- SrGeN (P4/nmm, no. 129): r²SCAN average atomic basin volume of strontium from Bader analysis 17.4 Å³, average atomic basin volume of germanium from Bader analysis 19.9 Å³, average atomic basin volume of nitrogen from Bader analysis 18.4 Å³